the transition state for diffusion of F into the Si-terminated hexagonal MoSi2(10-11) surface (1.4 × 10¹⁴ F atoms/cm², between the preferred subsurface site in the top 2.15 Å and the preferred site 2.15–4.3 Å deep) was studied in rev-vdW-DF2 (remark: the saddle leads to a state with a displaced host atom), where its height of F above the clean surface's top atoms equals -2.46 Å, its distance from F to the nearest Si equals 1.85 Å, its distance from F to the nearest Mo equals 2.10 Å and its Bader charge of F equals -0.93 e.

A Nb-on-Ru substitution (Nb<sub>Ru</sub>) in cubic ruthenium silicide (RuSi) (Pm-3m) (Δμ<sub>i</sub> ≤ 0 and vacancy E<sub>f</sub> ≥ 0 as the only bounds on the rich limits, no limits from other compounds) was studied in optB86b-vdW on r2SCAN geometries (remark: not checked against measurements; may not be converged with the cell's size), where its solution energy (Ru-rich, Nb from bulk Nb) equals 0.69 eV and its solution energy (Si-rich, Nb from bulk Nb) equals 0.09 eV.

Within PBEsol at r2SCAN's lattice, a C–La defect pair (C<sub>O</sub>–La<sub>Zr</sub>) in monoclinic ZrO<sub>2</sub> (charge +3, at a 3-fold site of O, C1 symmetry, local vibrational mode: the 2nd highest of 3, an asymmetric O-C-O stretch) (remark: its lab check passed, but had no case like this; the structure may be metastable in r2SCAN) is found to have a harmonic wavenumber of 1207 cm-1.

A P–P defect pair (P<sub>Si</sub>–P<sub>Si</sub>) in α-quartz SiO<sub>2</sub> (P3<sub>2</sub>21) (net spin moment: 1 μB for charge -1, 0 μB for charge -2, metastable defect configuration for charge -1) was studied in DD-r2SCAN (remark: one charge is never the lowest (negative U); such values missed their lab check), where its relaxation energy (charge -1, from the geometry of charge -2) equals 1.89 eV and its relaxation energy (charge -2, from the geometry of charge -1) equals 2.07 eV.